| Compound | Space group | Method | Remark | Result |
|---|---|---|---|---|
| As1 In3 S1 Se1 | C2 | DFT-HSE06 | - | density of states within about 0.4 eV of the Fermi level 0.239 states/eV per atom; highest zone-centre vibration of the computed cell 183.0 cm⁻¹ |
| Sr2CaNi3Si6 | C2/m | DFT-r2SCAN | - | density of states within about 0.4 eV of the Fermi level 0.330 states/eV per atom |
| Ir10 Mo1 Ta1 | C2/m | DFT (LDA) | - | density of states within about 0.4 eV of the Fermi level 0.686 states/eV per atom |
| antiperovskite Sc$_3$AlN | - | DFT-HSE06 | - | density of states within about 0.4 eV of the Fermi level 0.372 states/eV per atom; highest zone-centre vibration of the computed cell 510.8 cm⁻¹ |
| TaPd2Al | P4/mmm | SCAN+rVV10 | - | density of states within about 0.4 eV of the Fermi level 0.554 states/eV per atom |
| ordered CaPdRuSi$_{1.5}$Ge$_{0.5}$ | C2 | DFT-PBEsol | - | density of states within about 0.4 eV of the Fermi level 0.403 states/eV per atom; shear modulus (Hill average) 73.31 GPa; Young's modulus (Hill average) 184.1 GPa; highest zone-centre vibration of the computed cell 392.1 cm⁻¹; energy of mixing from CaPdRuGe2 and CaPdRuSi2 in the I-4m2 structure -1.204 meV/atom; Poisson's ratio (Hill average) 0.255 |
| C14 Laves phase Na$_2$K | - | DFT (LDA) | - | density of states within about 0.4 eV of the Fermi level 0.532 states/eV per atom |
| Ni2 Pd1 Sn1 | P4/mmm | DFT-PBEsol | doubtful: the average over energy may be far from the value at the Fermi level itself, and can even change the other way | density of states within about 0.4 eV of the Fermi level 0.751 states/eV per atom |
| ordered Fe$_3$Al$_{0.5}$Ga$_{0.5}$Ge$_2$ | Immm | DFT-r2SCAN | - | density of states within about 0.4 eV of the Fermi level 0.444 states/eV per atom; spin polarisation near the Fermi level -19.73 %; highest zone-centre vibration of the computed cell 379.8 cm⁻¹; largest spin moment on one atom 2.254 μB; energy of mixing from Fe3GaGe2 and Fe3AlGe2 in the P6/mmm structure -0.881 meV/atom |
| Ag1 Ge1 P3 Si1 | P1 | DFT-r2SCAN | - | density of states within about 0.4 eV of the Fermi level 0.101 states/eV per atom |
| Cu1 Ru3 Sc4 | Im-3m | DFT-PBEsol | - | density of states within about 0.4 eV of the Fermi level 0.584 states/eV per atom; shear modulus (Hill average) 59.43 GPa; Young's modulus (Hill average) 156.6 GPa; highest zone-centre vibration of the computed cell 271.5 cm⁻¹; energy of mixing from ScRu and ScCu in the Pm-3m structure -50.68 meV/atom; Poisson's ratio (Hill average) 0.317 |
| ordered HfSi$_{0.25}$Ge$_{0.75}$ | Pm | DFT-PBEsol | - | density of states within about 0.4 eV of the Fermi level 0.271 states/eV per atom; shear modulus (Hill average) 81.33 GPa; Young's modulus (Hill average) 205.6 GPa; highest zone-centre vibration of the computed cell 352.5 cm⁻¹; energy of mixing from HfGe and HfSi in the Pnma structure 5.006 meV/atom; Poisson's ratio (Hill average) 0.264 |